{"formula": "cubic FeCo(1 1 0)", "sg": "Pm-3m, no. 221", "case": "9.9 Å thin film", "xc": "PBEsol", "work function φ [eV]": 4.95}
{"formula": "cubic technetium (Tc)", "sg": "Fm-3m, no. 225", "case": "(0 0 1) surface, 15.5 Å thin film", "measured": "Tc (P63/mmc): work function 4.88 eV (polycrystal)", "xc": "PBE", "work function φ [eV]": 4.54}
{"formula": "Co2Pd", "case": "(110) film, about 7 Å thick ({100} on the underlying cubic axes), with Ir for the outermost Pd", "xc": "rVV10", "work function φ [eV]": 5.26}
{"formula": "LaI2", "sg": "I4/mmm", "case": "sheet, 2 layers", "xc": "PBEsol+D3(BJ)", "work function φ [eV]": 3.90}
{"formula": "SnAuCu", "case": "(001) thin film, slab thickness of about 13 Å", "xc": "PBE", "work function φ [eV]": 4.50}
{"formula": "PtNiGe2", "sg": "P21/m", "case": "(010) surface, 3.6 Å film", "xc": "PBE", "work function φ [eV]": 4.85}
{"formula": "B20 nickel monosilicide(0 0 1)", "sg": "P213, no. 198", "case": "6.8 Å thin film", "measured": "NiSi (Pnma): work function 4.82 eV", "xc": "PBEsol", "work function φ [eV]": 4.57}
{"formula": "tantalum disilicide (TaSi2)", "case": "(001) thin film, thickness ≈ 8 Å, Al substituted for the outermost Si", "xc": "MS2", "work function φ [eV]": 3.07}
{"formula": "NiSbS", "sg": "P213", "case": "(001) surface, 8.9 Å film", "xc": "r²SCAN", "work function φ [eV]": 4.69}
{"formula": "orthorhombic Al2Ti(0 1 0)", "sg": "Cmmm, no. 65", "case": "18.2 Å thin film", "xc": "r²SCAN", "work function φ [eV]": 4.34}
{"formula": "α-iron(0 0 1)", "case": "12.6 Å thin film", "measured": "work function 4.4 eV ((001) face, approximate value)", "xc": "PBEsol", "work function φ [eV]": 4.04}
{"formula": "hexagonal PdLi(11-20)", "sg": "P-6m2, no. 187", "case": "5.5 Å thin film", "xc": "PBEsol", "work function φ [eV]": 3.77}
{"formula": "2H-niobium disulfide", "case": "freestanding sheet, 2 layers thick", "xc": "r²SCAN", "work function φ [eV]": 6.22}
{"formula": "nickel phosphorus trisulfide (NiPS3)", "case": "freestanding sheet", "xc": "LDA", "remark": "doubtful", "work function φ [eV]": 5.21}
{"formula": "indium monotelluride (InTe)", "case": "Hg_{In} center in a sheet, 1-in-18 replacement", "xc": "PBE", "remark": "doubtful", "work function φ [eV]": 4.92}
{"formula": "tetragonal MoVC(1 0 0)", "sg": "I-4m2, no. 119", "case": "6.2 Å thin film", "xc": "r²SCAN", "work function φ [eV]": 4.39}
{"formula": "B20 AlPt(0 0 1)", "case": "9.8 Å thin film", "xc": "PBE", "work function φ [eV]": 4.50}
{"formula": "tetragonal AlRu2Nb(1 1 0)", "sg": "P4/mmm, no. 123", "case": "6.6 Å thin film", "xc": "PBEsol", "work function φ [eV]": 4.53}
{"formula": "beta-ditantalum nitride(10-10)", "case": "4.6 Å thin film", "xc": "PBEsol", "work function φ [eV]": 3.77}
{"formula": "Nb2AsP", "sg": "Pc", "case": "(010) surface, 4.8 Å film", "xc": "WC", "work function φ [eV]": 4.59}
{"formula": "rhombohedral Ge2SiC(11-20)", "sg": "R3m, no. 160", "case": "7.1 Å thin film", "xc": "PBE", "work function φ [eV]": 4.52}
{"formula": "Al2Cu", "case": "(100) film, about 9 Å thick", "xc": "PW91", "work function φ [eV]": 4.11}
{"formula": "tetragonal Al3PtCoNi(1 1 0)", "sg": "P4mm, no. 99", "case": "4.1 Å thin film", "xc": "PBE", "work function φ [eV]": 4.81}
{"formula": "Ni2In3", "sg": "P-3m1", "case": "(0001) surface, 5.3 Å film", "xc": "LDA", "work function φ [eV]": 4.57}